First-principles data

Compound, Space group, Functional, Distance between the nearest nickel and phosphorus atoms [Å], Distance between the nearest strontium and phosphorus atoms [Å]
SrNi₂P₄, "Fddd, No. 70", r2SCAN, 2.19, 3.12